Computed values

Within transition-state theory on rev-vdW-DF2//r2SCAN+rVV10, the reaction O-H* + SiF4 → O-SiF3* + HF (first ligand exchange) on α-cristobalite SiO2(101) with 4.9 single silanols per nm² (1.63 nm² cell) (remark: r2SCAN+rVV10 missed its lab check on barriers) is found to have a log10 of the first-order rate constant in s⁻¹ for barrier crossing from the adsorbed state at 300 °C of 4.8 and a log10 of the first-order rate constant in s⁻¹ for barrier crossing from the adsorbed state at 400 °C of 5.6.
gaseous BH2(NEt2) (name: (diethylamino)borane) was studied in G0W0@ωB97X-D3(BJ)//ωB97X-D3(BJ), where its IE of occupied level 13, numbered from the top with degenerate levels merged equals 19.9 eV.
one N atom on free-standing graphene with a six-atom hole (one ring) whose 6 rim atoms each carry one H was studied in transition-state theory on HSE06-D3(BJ) on r2SCAN+rVV10 geometries (remark: not checked against measurements; bonds of the sheet break open; rough, by a factor of ten or more; no tunnelling), where its log10 of the jump frequency in s⁻¹ from the landing site over the through-membrane barrier at 25 °C equals -3.2 and its log10 of the jump frequency in s⁻¹ from the landing site over the through-membrane barrier at 400 °C equals 5.8.
Within HSE06, an O vacancy with added S near the interface of amorphous SiO2 on amorphous InGaZnO4 (3.3 Å into the amorphous InGaZnO4 from interface 1) (remark: one site in one model; this method missed its lab check) is found to have an isotropic 33S hyperfine parameter at the most spin-polarized atom in charge state +1 of 24.3 MHz.
Mo substituting for Si near the interface of amorphous SiO₂ on single-layer MoS₂ (5.3 Å deep in the a-SiO₂ layer measured from interface 2, bonded to 4 O) was studied in HSE06+D3(BJ) (remark: one site in one model; this method missed its lab check), where its defect level (+1/0) above the valence band edge of monolayer MoS₂ equals 0.70 eV, its (+1/0) transition level below the conduction band minimum of monolayer MoS₂ equals 1.42 eV, its +1/0 CTL referenced to the VBM of amorphous SiO₂ equals 3.44 eV and its trap level (+1/0) below EC of a-SiO₂ equals 4.03 eV.
Within HSE06 on r2SCAN geometries, an In atom (bonded to 5 O; 3.22 Å from the defect) at interstitial H (charge +1; as a hydroxyl; nearest metals In at 2.7 Å, Zn at 2.7 Å, In at 2.8 Å, In at 2.9 Å and In at 3.2 Å) in amorphous In-Zn mixed oxide with a molar In-to-Zn ratio of 5:1 (remark: such values missed their lab check, which had only other elements; a learned potential made the glass; includes a lasting rearrangement of the glass) is found to have a ¹¹⁵In nuclear quadrupole coupling constant (C_Q) of 142 MHz.
Within r2SCAN ΔSCF, an O atom (neighbours Ga at 1.87 Å (which has 4 O), Ga at 1.88 Å (5 O), Ga at 1.98 Å (4 O); 2.66 Å from the defect) at interstitial H (charge -1; as H on metal; nearest metals Ga at 1.5 Å, Ga at 2.4 Å, Ga at 2.6 Å, Ga at 3.0 Å and Ga at 3.1 Å) in amorphous Ga-Zn oxide (Ga:Zn = 5:1) (remark: not checked against measurements; a learned potential made the glass; usually not the lowest form at this charge; without the cell's charged background, about 0.2 eV higher per unit of positive charge) is found to have an O 1s core-level shift (CLS) from the mean O binding energy in the pristine film of -0.60 eV.
The Mg(Si)–Al(Si) center in 4H-SiC [P6₃mc] (4H polytype, charge 0, spin 3/2, on the hexagonal site of Si and the quasi-cubic site of Si, about Cs symmetry, nucleus: Al with 4 C at 1.96 to 1.99 Å, part of the defect, 1.96 Å from the atom with the most spin) was studied in r2SCAN on HSE06 geometries, where its ²⁷Al quadrupolar coupling constant equals 4.45 MHz and its N↑ − N↓ in the atom's Voronoi cell equals 0.010 electrons.
the reaction Ir(CH2CHCHCH2)(Cp)* → Ir(cyclo[CCHCHCHCH])(CH2CHCHCH2)* + H* on Ir(111) precovered with 5.6 NH per nm² (surface cell area 1.61 nm²) was studied in rev-vdW-DF2 (remark: this method missed its lab check on clean surfaces' barriers; the layer has a lower arrangement that the search missed; counts from the reactant's rearranged layer; the top may be too high, as its layer is in a higher form than the reactant's; the search may have missed a lower arrangement of the layer; it binds differently on the clean surface), where its difference in gas-referenced transition-state energy between the covered and clean surfaces (covered − clean) equals 0.37 eV.
Within CCSD(T) with measured sublimation enthalpies, the reaction 2 MoOCl4(g) + 3 SiH4(g) → Mo(s) + MoO2Cl2(g) + 3 SiCl2(g) + 6 H2(g) is found to have a reaction enthalpy ΔH at T = 298 K of -1.17 eV.
An In atom (bonded to 6 O; 3.60 Å from the defect) at interstitial H (charge +1; as a hydroxyl; nearest metals Zn at 2.3 Å, Ga at 2.5 Å, Ga at 2.6 Å, In at 2.6 Å and In at 2.9 Å) in amorphous In-Ga-Zn-O (In:Ga:Zn = 2:1:3) was studied in HSE06 on r2SCAN geometries (remark: such values missed their lab check, which had only other elements; a learned potential made the glass; the sign means little, as η is near 1), where its ¹¹⁵In nuclear quadrupole coupling constant (C_Q) equals -189 MHz.
Within PBEsol, the Pdᵢ defect in α-quartz GeO₂ (at the global minimum of its migration energy profile) (remark: a rival form or path lies close; not checked against measurements) is found to have a lowest principal value of the force dipole tensor at defect charge q = 0 (positive when it dilates the crystal) of 1.9 eV, an intermediate eigenvalue of the elastic dipole tensor in charge state 0 (positive for lattice expansion) of 4.2 eV and a largest principal value of the elastic dipole tensor in charge state 0 (positive for lattice expansion) of 7.0 eV.
Within r2SCAN+rVV10, the band of the Ge-P stretch of PH2 bonded to Ge (one mode per cell) at the reacting site after the step PH3(g) → PH2* + H* (at two bonded surface atoms (bare Ge and bare Ge)) on otherwise H-saturated Ge(110) surface (cell area 1.4 nm²) (remark: not checked against measurements; the product may have lower forms) is found to have an IR intensity per cell with the field normal to the surface of 1.0 km/mol.
Random substitution of silicon by chlorine in orthorhombic Ni₂Si [Pnma] (concentration 19% on the silicon sublattice, 6.2 per 100 sites overall) was studied in r2SCAN on PBEsol geometries (remark: many defects may have changed form on relaxing), where its rough proportion of the projected density of states (PDOS) at the Fermi energy due to silicon equals 5 %, its rough proportion of the projected density of states (PDOS) at the Fermi energy due to nickel equals 92 % and its rough proportion of the projected density of states (PDOS) at the Fermi energy due to chlorine equals 3 %.
Within HISS, the Cu(Y) defect in cubic Y₂O₃ [Ia-3] (Y site in a shell of 6 O, mean radius 2.28 Å, charge states 0 and -1 with net moments of 2 μB and 1 μB respectively, the 0 state being metastable) (remark: such values missed their lab check) is found to have a photoluminescence linewidth at 0 K for recombination of a conduction-band electron with the defect in charge state 0 of 0.56 eV.
C bound to the Ta vacancy in trigonal Ta₂N [P-31m] (C (5 Ta neighbours), off-lattice host N, energy incl. vacancy formation, μ_C = diamond, μ_Ta = pure Ta) was studied in r2SCAN+rVV10 on rescaled r2SCAN geometries (remark: not checked against measurements), where its solution energy E_sol excluding zero-point energy equals 2.11 eV.
the reaction HCOOH* → HCO* + OH* on Ru(0001) precovered with 5.9 Cl per nm² (1.02 nm² cell) was studied in harmonic transition-state theory on rev-vdW-DF2 (remark: this method missed its lab check on clean surfaces' barriers; the barrier may be too high, as the path starts above the reactants' lowest state), where its log10 k_fwd (s⁻¹) at 200 °C equals 3.0, its log10 k_fwd (s⁻¹) at 300 °C equals 4.6, its log10 k_fwd (s⁻¹) at 400 °C equals 5.7 and its log10 of the site-normalized backward rate constant in s⁻¹ at unit coverages, 300 °C equals 5.7.
Within B2GP-PLYP-D3(BJ)//ωB97X-D3(BJ), the gas-phase dissociative electron attachment e⁻ + CrO2H(NMe2) → CrO2(NMe2)⁻ + H (remark: not checked against measurements; the double hybrid and the other functionals disagree) is found to have a 0 K thermochemical threshold energy of 1.84 eV.
the initially bare (110) surface of rutile SnO₂ after exchanging 1.6 oxygen atoms per square nanometer for 2 bromine atoms apiece (1.29 nm² surface cell) was studied in r2SCAN+rVV10 (remark: sensitive to the slab's thickness), where its surface-modification-induced change in vacuum level relative to the electrostatic potential at the slab center equals 0.11 eV.
Within r2SCAN, a Ga atom (bonded to 4 O; 2.41 Å from the defect) at interstitial H (charge -1; as a hydroxyl; nearest metals Ga at 2.4 Å, In at 2.6 Å, In at 2.7 Å, In at 2.7 Å and In at 3.2 Å) in amorphous In-Ga-Zn-O (In:Ga:Zn = 10:1:1) (remark: not checked against measurements; a learned potential made the glass; metals trap two of the electrons, and in HSE06 such forms are almost never as stable as charge +1; includes a lasting rearrangement of the glass; without the cell's charged background, about 0.2 eV higher per unit of positive charge; with the core hole its sign may differ) is found to have an initial-state ΔBE(Ga 1s) vs. the Ga mean in the defect-free film of 0.35 eV and a Ga 1s BE shift (initial state only, same atom, defective minus pristine) of 0.31 eV.
A C atom (bonded to 3 H and C; C-C 1.53 Å) of intact adsorbed ZnEt2 on fluorinated monoclinic HfO₂(001) surface with 7.6 bridging F atoms per nm² (adsorbed at a surface density of 0.95 × 10¹⁴ per cm²) was studied in HSE06 ΔSCF on r2SCAN+rVV10 geometries (remark: its lab check passed, but had no case like this; one of several forms of this termination; the surface is metastable, as it has a lower form), where its C 1s core ionization energy (relative to the vacuum level of the surface with no adsorbate, calibrated using one experimental peak) equals 290.11 eV.
Within DD-RSH-CAM, the Crᵢ defect in rock-salt PbSe (remark: a lower state may be missing; spin-orbit coupling matters here, and is left out; less sure for a partly filled d or f shell; a charge may not be stable; this method missed its lab check) is found to have an E(2+/+) - E_VBM of 0.24 eV and an E_CBM - E(2+/+) of 0.29 eV.
Within LAK on r2SCAN geometries, an O atom (bonded to 3 In and 1 Ga; 3.17 Å from the defect) at interstitial H (charge -1; as H on metal; nearest metals Zn at 1.6 Å, In at 1.9 Å, In at 2.8 Å, Ga at 3.1 Å and In at 3.4 Å) in amorphous In-Ga-Zn oxide (In:Ga:Zn = 3:2:1) (remark: such values missed their lab check; a learned potential made the glass; usually not the lowest form at this charge; includes a lasting rearrangement of the glass) is found to have a ¹⁷O quadrupolar coupling constant C_Q of -2.55 MHz.
Within PBEsol, the band of the S-H stretch of hydrogen-bonded SH2 bonded to Zn (the higher in wavenumber of 2 such; one mode per cell) at the reacting site after the step S-H* + MoO2Cl2 → S-MoO2Cl* + HCl on zinc-blende ZnS(110), with one H2S for each top Zn, a third of them split into SH and H (1.2 nm² cell) (remark: not checked against measurements; the product may have lower forms) is found to have an IR intensity per cell with the field normal to the surface of 29 km/mol.
Within PBE0-D3(BJ)//ωB97X-D3(BJ), the reactant complex of the gas-phase abstraction Ir(Me-amd)(CO)2 + O → Ir(CH3NC(CH2)NCH3)(CO)2 + OH (triplet; Me-amd: N,N'-dimethylacetamidinate) (remark: not checked against measurements) is found to have a ΔH(298 K) relative to separated reactants of -113.6 kJ/mol.
A Zn atom (bonded to 4 O at 1.93 to 2.03 Å) (the lower in coupling of 2 such) in amorphous Ga-Zn oxide (Ga:Zn = 1:5) (defect-free, quenched sample 3) was studied in r2SCAN (remark: such values missed their lab check; a learned potential made the glass), where its nuclear quadrupole coupling constant C_Q of ⁶⁷Zn equals -17.5 MHz and its quadrupolar asymmetry equals 0.76.
An In atom (with a share of the trapped electrons; neighbours O at 2.09, 2.27, 2.30, 2.46 and 2.50 Å; nearest metal In at 2.85 Å; 2.3 Å from the defect) at an O vacancy (charge 0; the missing O was bonded to 3 In and 1 Ga; nearest metals In at 1.7 Å, In at 2.3 Å, Ga at 2.5 Å, Ga at 2.8 Å and In at 2.8 Å) in amorphous In-Ga-Zn oxide (In:Ga:Zn = 2:3:1) was studied in HSE06 ΔSCF on r2SCAN geometries (remark: not checked against measurements; a learned potential made the glass), where its In 3d core-level shift (CLS) from the mean In binding energy in the pristine film equals -0.62 eV.
Within HSE06 (relaxed in HSE06) + transition-state theory with r2SCAN prefactors, interstitial H in a non-crystalline In-Ga-Zn mixed oxide (In:Ga:Zn = 2:1:1 by moles of metal) (N = 171 atoms, sample 1) (remark: a learned potential made the glass; the activation energy is too high, to judge by measurements) is found to have a log10 of the diffusion pre-exponential factor D0 in cm²/s, charge state +1, 100 to 400 °C of -1.3.
The Ba(Mg) defect in rutile MgF₂ [P4₂/mnm] was studied in DD-RSH-CAM, where its photoluminescence linewidth at 300 K for recombination of a conduction-band electron with the defect in charge state +1 equals 1.22 eV.
gaseous Y(OH)3 (name: trihydroxoyttrium) was studied in binary-encounter-Bethe (BEB) theory on G0W0 levels//ωB97X-D3(BJ) (remark: not checked against measurements), where its total electron-impact ionization cross section at 100 eV equals 11.1 Å², its total electron-impact ionization cross section at 200 eV equals 9.28 Å², its total electron-impact ionization cross section at 500 eV equals 5.69 Å² and its total electron-impact ionization cross section at 1000 eV equals 3.51 Å².
Within r2SCAN+rVV10, GaN:Zn,W (6.25 and 2.08 cat%, respectively), layered hexagonal structure with the layers fixed flat (unstressed, disorder represented by a single Ga₄₄Zn₃WN₄₈ quasirandom cell) (remark: not checked against measurements) is found to have an a of 3.308 Å and a unit-cell edge c of 4.718 Å.
Within binary-encounter-Bethe (BEB) theory on Hartree-Fock orbitals with an ωB97M-V threshold, gaseous CF3Br (name: bromotrifluoromethane) (remark: this method missed its lab check) is found to have a peak electron-impact TICS of 7.62 Å².